Simulation summary

Q: What does r2SCAN give for rhombohedral ordered In0.5Al0.5Sb (R3m) (under biaxial strain of -2% in the (0001) plane)?
A: The strain perpendicular to the (0001) plane is 1.121 %.

Task: estimate the HSE06 result for rhombohedral As2 Cr1 Se6 (R3) (under biaxial strain of +2.4% in the (0001) plane).
Answer: calculated band-gap energy 0.0 eV

Task: estimate the rev-vdW-DF2 result for trigonal B2 F2 O3 Sr1 (P31m).
Answer: CBM effective mass 0.51 mₑ

Q: What does SG4 give for orthorhombic Si1 Ti1 (Cmmm)?
A: The lowest optical-branch frequency at the BZ center (negative for an imaginary mode) is 157.0 cm-1.

Task: estimate the PBEsol result for monoclinic Ag2 Cu9 Ni3 Zn1 (Cm).
Answer: formation energy per atom 0.1 eV per atom

Q: What does AM05 give for beta-Ge3N4 (P6_3/m) (under +1.2% shear between [1-100] and [11-20])?
A: The CBM effective mass is 0.27 mₑ.

Task: estimate the r2SCAN result for monoclinic Mg1 O4 Sn1 Zn1 (Cm).
Answer: photon energy at which the absorption coefficient reaches 10 μm⁻¹ 4.156 eV, R at 589 nm 9.803 %, 589 nm refractive index 1.912, absorption index k at 589 nm 0.000 and absorption index k at 193 nm 0.475

Q: What does PBEsol give for rhombohedral Pb4 Se2 Sn1 Te3 (R3m)?
A: The formation energy per atom is -0.4 eV per atom.

Q: What does r2SCAN give for hexagonal Ag2 Ni7 (P-62m)?
A: The lowest optical-branch frequency at the BZ center (negative for an imaginary mode) is 35.19 cm-1.

Q: What does HSE06+D3 give for monoclinic Si1 Te1 (C2) (+1% uniaxial deformation along [100])?
A: The lattice parameter a is 8.828 Å, the lattice parameter b is 4.065 Å, the c-axis lattice parameter is 7.368 Å, the mass per unit volume is 4.154 g cm⁻³, the mean NN distance is 2.453 Å and the distance from tellurium to the closest atom in its first coordination shell is 2.524 Å.

Q: What does HSE06 give for tetragonal Mn1 Pd6 Zr1 (P4/mmm)?
A: The calculated band-gap energy is 0.0 eV.

Task: estimate the HSE06 result for orthorhombic Ni1 Si4 Ti1 (F222) (remark: without LO-TO splitting).
Answer: highest optical phonon frequency at Γ 472 cm-1